a free-standing (001) film of 2 cation layers cut from tetragonal (P42/nmc) ZrO2, indexed on a 3.6 × 3.6 × 5.2 Å cell, in-plane lattice relaxed, with areas as cut, bare | HSE06 on r2SCAN+rVV10 geometries (remark: not checked against measurements) | specific surface energy (mean of both faces): 0.59 J/m2 | ΔE_tot w.r.t. the bulk P21/c phase: 573.1 meV per cation | energy of the parent bulk crystal relative to the bulk monoclinic (P21/c) phase: 95.3 meV per cation | magnitude of the vacuum potential step across the slab: 0.00 eV
free-standing (001) slab of monoclinic (P21/c) Hf0.5Zr0.5O2 with 8 cation layers, ordering: alternating Hf/Zr planes, surface substitution: O → 2 F, substitutions per face per cell: 2, cell area: 27 Å² | LDA on r2SCAN+rVV10 geometries (remark: not checked against measurements) | specific surface energy (mean of both faces, relative to the crystal and free HF and H2O at 0 K): -1.03 J/m2 | E − E_ref (ref.: bulk monoclinic P21/c with isolated HF and H2O at 0 K): -214.0 meV per cation | energy of the parent bulk crystal relative to the bulk monoclinic (P21/c) phase: 0.3 meV per cation | energy of the exchange reaction between the bare film and HF, evolving H2O, per O replaced by 2 F (negative if exothermic): -2.442 eV | magnitude of the vacuum potential step across the slab: 0.08 eV